Simulation summary

We ran DFT-r2SCAN on Na₂Co₂O₃ (P2₁/c) and found that its largest single-site spin moment (m_max) is 2.490 μ_B.
When CaFeF₄ (I4/mcm) is calculated with PBE+U, the largest single-site spin moment (m_max) is 3.790 μ_B.
When LiVF₄ (I4₁md) (under biaxial strain of +3.6% in the (100) plane, other dimensions fixed) is calculated with DFT-PBE, the largest single-site spin moment (m_max) is 1.884 μ_B.
When Gd2SeO (R-3m) is calculated with DFT-PBE, the largest single-site spin moment (m_max) is 6.887 μ_B.
When Ba2LuNi3O7 (Pmmm) is calculated with DFT-r2SCAN, the largest single-site spin moment (m_max) is 1.500 μ_B.
We ran PBE+U on Sr₃V₂TlO₈ (Aem2) and found that its largest single-site spin moment (m_max) is 0.950 μ_B.
When AgMnVO₅ (Pmn2₁) is calculated with DFT-r2SCAN, the largest single-site spin moment (m_max) is 3.440 μ_B.
When Ag₅FeGe₂O₈ (C2) is calculated with PBE+U, the largest single-site spin moment (m_max) is 4.230 μ_B.
We ran DFT-r2SCAN on barium manganite (P6₃mc) and found that its largest single-site spin moment (m_max) is 2.780 μ_B. In experiments on BaMnO3 (hexagonal, P63/mmc), the ordered moment is 3 μB (for Mn, 1.8 K).
When BaTi₂FeF₁₁ (I4/m) is calculated with DFT-r2SCAN, the largest single-site spin moment (m_max) is 3.720 μ_B.
We ran DFT-PBE on BaSrMn₂O₆ (P-6m2) (opposite spins on successive (0001) layers) and found that its largest single-site spin moment (m_max) is 2.246 μ_B and its energy relative to the FM-initialized state is -257.6 meV per Mn atom.
When Sr2YCr3O8 (P4/mmm) is calculated with DFT-r2SCAN, the largest single-site spin moment (m_max) is 2.710 μ_B.